WC run on RuIrNi2Al4 (R-3m), platinum incorporated on the iridium sublattice (Pt(Ir)), 1/4 substitution finished: electronic density of states near the Fermi level (within about 0.4 eV) = 0.484 states/eV per atom
HISS run on La2AgCu3Al4 (P-4m2) finished: electronic density of states near the Fermi level (within about 0.4 eV) = 0.506 states/eV per atom
MS-PBEl run on W4Te7S (Pm) finished: electronic density of states near the Fermi level (within about 0.4 eV) = 0.255 states/eV per atom
PBEsol run on HfNi2Si2 (I4/mmm), palladium incorporated on the silicon sublattice (Pd(Si)), Pd doping level: 25% finished: electronic density of states near the Fermi level (within about 0.4 eV) = 0.710 states/eV per atom
PBEsol run on D019 MoCo3 (P63/mmc), Sb substituting for Mo, 1 in 6 finished: electronic density of states near the Fermi level (within about 0.4 eV) = 0.969 states/eV per atom, spin polarisation in the vicinity of the Fermi level = -2.08 %, net spin magnetisation per cell = 3.784 Bohr magnetons, largest on-site spin moment = 0.301 Bohr magnetons
HSE06 run on Heusler TiPd2Sn, cobalt incorporated on the palladium sublattice (Co(Pd)), 1/16 substitution finished: electronic density of states near the Fermi level (within about 0.4 eV) = 0.399 states/eV per atom
HSE06 run on TiAl (P3m1), tantalum incorporated on the titanium sublattice (Ta(Ti)) (site 1 of 5), 1/20 substitution finished: electronic density of states near the Fermi level (within about 0.4 eV) = 0.627 states/eV per atom
PBEsol run on TiAu2 (I4/mmm), lutetium incorporated on the gold sublattice (Lu(Au)), 1/18 substitution finished: electronic density of states near the Fermi level (within about 0.4 eV) = 0.786 states/eV per atom, spin polarisation in the vicinity of the Fermi level = 20.16 %, net spin magnetisation per cell = 5.263 Bohr magnetons, largest on-site spin moment = 0.679 Bohr magnetons
LDA run on GeSi3C3Sn (Pm), neutral tin on the germanium site (Sn(Ge)), cell size N_atoms = 32 finished: electronic density of states near the Fermi level (within about 0.4 eV) = 0.140 states/eV per atom
HSE06 run on V3Pd2 (I4/mmm), titanium incorporated on the vanadium sublattice (Ti(V)) (13-fold site), 1/15 substitution finished: electronic density of states near the Fermi level (within about 0.4 eV) = 0.599 states/eV per atom
HSE06 run on Ru2GeSi (Fm-3m) finished: electronic density of states near the Fermi level (within about 0.4 eV) = 0.124 states/eV per atom
HSEsol run on Rh2MoO6 (P42/mnm) finished: electronic density of states near the Fermi level (within about 0.4 eV) = 0.054 states/eV per atom
HSE06 run on FeIr3 (P4/mmm), molybdenum incorporated on the iridium sublattice (Mo(Ir)) (site 1 of 2), 1/24 substitution (remark: doubtful: the cell isn't fully relaxed) finished: electronic density of states near the Fermi level (within about 0.4 eV) = 0.672 states/eV per atom, net spin magnetisation per cell = 0.003 Bohr magnetons, largest on-site spin moment = 3.664 Bohr magnetons
optB88-vdW run on Ca3In12Sn (P4/mmm) finished: electronic density of states near the Fermi level (within about 0.4 eV) = 0.493 states/eV per atom
r²SCAN run on ZrRh6Al (P4/mmm) finished: electronic density of states near the Fermi level (within about 0.4 eV) = 0.803 states/eV per atom
PBEsol run on Ta3W3Al2 (R32) finished: electronic density of states near the Fermi level (within about 0.4 eV) = 0.875 states/eV per atom